rhombohedral Cs4La3YS8 (R-3m) by r2SCAN+rVV10 → volume 31.4 Å³/atom
orthorhombic Hf2CuAl (Amm2) by DFT-r2SCAN → volume 18.0 Å³/atom
orthorhombic NiPdGe2 (Pmn21) by DFT-r2SCAN → volume 14.8 Å³/atom
BaAgCmSe3 (Cmcm) by r2SCAN+rVV10 → volume 27.3 Å³/atom